Simulation summary

NaTlZn$_2$P$_2$ in P$\bar{3}$m1 by r2SCAN meta-GGA -> bulk modulus K 47 GPa
Cs$_2$InI$_5$ in P4/mmm by HSE06 hybrid DFT -> calculated E$_g$^dir 1.740 eV